{"formula": "AgAl3As2Se2", "sg": "P-4m2", "case": "at 600 K", "xc": "r2SCAN", "median velocity of phonons carrying heat along the worst-conducting direction [km s⁻¹]": 1.6, "median phonon scattering time for heat-carrying modes in the direction of poorest heat conduction [ps]": 7.7}
{"formula": "NaScCl4", "sg": "Pbcn", "case": "electrons", "xc": "HSE06 + SOC", "remark": "The electrons are so heavy that they may hop rather than move in bands, which the calculation assumes", "Seebeck coefficient α for a doping density of 1e+18/cm³ at 600 K [μV K⁻¹]": -802, "Seebeck coefficient α for a doping density of 1e+19/cm³ at 600 K [μV K⁻¹]": -604, "Seebeck coefficient α for a doping density of 1e+20/cm³ at 600 K [μV K⁻¹]": -405, "Seebeck coefficient α for a doping density of 1e+21/cm³ at 600 K [μV K⁻¹]": -204}